First-principles data

formula  space group  method  result
Ag8F28Ga4Mg3Nb  P1, triclinic  HSE06  computed smallest valence-to-conduction band separation at the same k-point 2.45 eV
Ba2CuZn  P63/mmc, hexagonal  vdW-DF-cx  cell volume per atom 35.1 Å3/atom
Ag8In8Te7Se8I  C2  HSEsol  magnetization M 0.00 μ_B/atom
As16Be7Sn8Tl  I-4, tetragonal  r2SCAN  computed band gap Eg 0.00 eV
KMnO6WY  P21, monoclinic  r2SCAN+U  highest magnetic moment on any atom 4.14 μ_B; magnetisation μ0M 0.00 T; lowest energy among non-FM spin configurations, referenced to FM -4 meV per magnetic atom
Cd2OS  I-42d, tetragonal  r2SCAN  magnetization M 0.00 μ_B/atom
Sc3Se4  Cmmm, orthorhombic  r2SCAN+rVV10  magnetization M 0.00 μ_B/atom
Sc5Se7  C2/m  r2SCAN  B0 74 GPa